DFT results

* NbSi2 (No. 180), v(Nb) center: r²SCAN + transition-state theory with r²SCAN vibrations (remark: this method missed its lab check on diffusion in compounds; a lower path may exist) log10 of the defect's own diffusion coefficient in cm²/s at 300 °C (in the basal plane) -41.8